Computed values

hexagonal PrBr3 (10-10) with an orthorhombic PtSi (101) overlayer by r2SCAN+rVV10 (remark: this method failed a lab check: work of separation) -> work of interfacial separation 0.40 J m-2
cubic Si (100) on an orthorhombic InPO4 (011) substrate by r2SCAN+rVV10 with HSE06 band edges -> barrier height for holes going from Si to InPO4 2.89 eV, barrier height for electrons going from InPO4 to Si -0.52 eV
α-FeSi2 contact to N-terminated diamond (111) by r2SCAN with HSE06 band edges (remark: this method failed its lab check) -> Φ_Bp 3.70 eV
amorphous P0.9Hf0.1O2.45 on 4H-SiC by DFT-r2SCAN (remark: a learned potential made the glass) -> insulator density 2.386 g cm⁻³, electronic dielectric constant of the gate insulator 2.108
NiSi(001)/Si(001) interface with B substituted for Si, 1.12×10¹⁴ cm⁻² by DFT-HSE06 (remark: another sort of site lies lower; an idealized interface; the same calculation in r2SCAN failed its lab check) -> ΔΦ_Bn (doped − undoped) 0.01 eV
WSTe on PtSSe by r2SCAN+rVV10 with HSE06 band edges -> barrier height for electrons going from PtSSe to WSTe 0.837 eV
Cd (0001) deposited on polar orthorhombic hafnia-type ZrO2 (110) by r2SCAN+rVV10 -> interfacial separation 2.59 Å
La contact to diamond (110) by r2SCAN with HSE06 band edges (remark: this method failed its lab check) -> Φ_Bn 4.09 eV, Φ_Bp 1.20 eV